{"formula": "LiAc3Cr2O9 (lithium actinium chromium oxide)", "sg": "C2", "xc": "r2SCAN+U shifted to the HSE06 gap", "refractive index at long wavelengths": 2.26, "electronic permittivity": 5.12, "refractive index at 589 nm": 2.40, "birefringence at long wavelengths": 0.141, "birefringence at 589 nm": 0.260, "onset of direct absorption at 1 per μm [eV]": 2.65}
{"formula": "delafossite LaCuO2", "sg": "R-3m", "xc": "r2SCAN + SOC", "valence spin splitting [meV]": 0.00, "valence spin splitting coefficient α [eV Å]": 0.00, "conduction spin splitting [meV]": 0.00, "conduction spin splitting coefficient α [eV Å]": 0.00}
{"formula": "intermetallic Pd6ZnAl", "sg": "P4/mmm", "xc": "DFT (r2SCAN)", "electrons per atom (filled shells, Pd 4d)": 9.4, "band centre from the Fermi level (filled shells, Pd 4d) [eV]": -2.73, "electrons per atom (filled shells, Zn 3d)": 10, "band centre from the Fermi level (filled shells, Zn 3d) [eV]": -6.93, "electrons per atom (filled shells, Al 3p)": 2.0, "band centre from the Fermi level (filled shells, Al 3p) [eV]": -3.86}
{"formula": "TbRhGe2 (terbium rhodium germanide)", "sg": "Immm", "xc": "DFT (r2SCAN)", "mean Bader basin volume (Tb) [Å³]": 17.0, "mean Bader basin volume (Rh) [Å³]": 19.9, "mean Bader basin volume (Ge) [Å³]": 19.2}
{"formula": "TiMn2B2 (titanium manganese boride)", "sg": "I4/mmm", "xc": "DFT (r2SCAN)", "volume [Å³ per atom]": 10.1}
{"formula": "La2Mn2O7 (lanthanum manganese oxide)", "sg": "Fd-3m", "xc": "r2SCAN+U", "other spins edge below the valence band top [eV]": 0.11, "other spins edge above the conduction band bottom [eV]": 1.75}
{"formula": "ZnWO4 (zinc tungsten oxide)", "sg": "C2/c", "xc": "r2SCAN+rVV10", "bulk over shear modulus": 1.62, "longitudinal sound speed [km/s]": 4.09, "transverse sound speed [km/s]": 2.38, "mean sound speed [km/s]": 2.64, "Debye temperature [K]": 346, "minimum lattice thermal conductivity [W/(m K)]": 0.95}
{"formula": "intermetallic CeNiSn", "sg": "Pnma", "xc": "DFT (r2SCAN)", "unscreened plasma energy of free electrons [eV]": 1.81, "least unscreened plasma energy over polarisations [eV]": 1.53, "lowest plasmon [eV]": 13.82, "sunlight absorbed by an opaque piece [%]": 49, "daylight through a 10 nm film [%]": 28, "width of hyperbolic range [eV]": 0.00}
{"formula": "CeP7", "sg": "P21/c", "xc": "DFT (r2SCAN)", "formation energy [eV per atom]": -0.49}
{"formula": "intermetallic Zr3Au2", "sg": "P4/mmm", "xc": "DFT (r2SCAN)", "volume [Å³ per atom]": 20.5}
{"formula": "intermetallic SrLa2Mg3", "sg": "P4/mmm", "xc": "DFT (r2SCAN)", "resistivity times mean free path along worst axis [×10⁻¹⁶ Ω m²]": 28.8}
{"formula": "CsRhF6 (cesium rhodium fluoride)", "sg": "R-3", "xc": "DFT (r2SCAN)", "largest spin moment within a sphere [μB]": 1.01}